Computed values

Compound	System	Functional	Remark	Result
interstitial H near SiO<sub>2</sub> on polar Al<sub>0.25</sub>Ga<sub>0.75</sub>N faces	Al<sub>0.25</sub>Ga<sub>0.75</sub>N side of interface 2, 4.8 Å in, N face (000-1) against SiO<sub>2</sub>, bonds to 1 N when q = +1, to 3 Al when q = -1	HSE	one site in one model; a metastable level; this method missed its lab check; includes rebonding	trap energy E<sub>T</sub> − E<sub>v</sub> in Al<sub>0.25</sub>Ga<sub>0.75</sub>N band-edge reference, vertical transition 0 → -1 3.02 eV; relaxation energy after the vertical transition from charge 0 to -1 1.32 eV; trap energy E<sub>T</sub> − E<sub>v</sub> in Al<sub>0.25</sub>Ga<sub>0.75</sub>N band-edge reference, vertical transition -1 → 0 0.64 eV; relaxation energy after the vertical transition from charge -1 to 0 1.05 eV; ΔQ (0/-1) 2.7 amu^½ Å
Al vacancy near the interface of Si<sub>3</sub>N<sub>4</sub> on the polar faces of Al<sub>0.25</sub>Ga<sub>0.75</sub>N	d = 3.2 Å from interface 1 on the Al<sub>0.25</sub>Ga<sub>0.75</sub>N side, metal-polar Al<sub>0.25</sub>Ga<sub>0.75</sub>N (0001) contacting Si<sub>3</sub>N<sub>4</sub>, 4×N coordination	HSE	one site in one model; a broken-symmetry spin state; this method missed its lab check	trap energy E<sub>T</sub> − E<sub>v</sub> in Al<sub>0.25</sub>Ga<sub>0.75</sub>N band-edge reference, vertical transition +1 → 0 1.37 eV; relaxation energy after the vertical transition from charge +1 to 0 0.47 eV; trap energy E<sub>T</sub> − E<sub>v</sub> in Al<sub>0.25</sub>Ga<sub>0.75</sub>N band-edge reference, vertical transition 0 → +1 0.38 eV; relaxation energy after the vertical transition from charge 0 to +1 0.52 eV; ΔQ (+1/0) 2.0 amu^½ Å
aluminum vacancy near the Al<sub>2</sub>O<sub>3</sub>/Al<sub>0.25</sub>Ga<sub>0.75</sub>N(0001) interface	0.8 Å into Al<sub>0.25</sub>Ga<sub>0.75</sub>N from interface 1, Ga-polarity (0001) face of Al<sub>0.25</sub>Ga<sub>0.75</sub>N touching Al<sub>2</sub>O<sub>3</sub>, 3 bonds to N and 1 to O	HSE	one site in one model; includes a wider rearrangement of the stack; not converged with the cell's size; this method missed its lab check	trap energy E<sub>T</sub> − E<sub>v</sub> in Al<sub>0.25</sub>Ga<sub>0.75</sub>N band-edge reference, vertical transition +2 → +1 3.30 eV; relaxation energy after the vertical transition from charge +2 to +1 1.58 eV; trap energy E<sub>T</sub> − E<sub>v</sub> in Al<sub>0.25</sub>Ga<sub>0.75</sub>N band-edge reference, vertical transition +1 → +2 0.46 eV; relaxation energy after the vertical transition from charge +1 to +2 1.26 eV; ΔQ (+2/+1) 2.3 amu^½ Å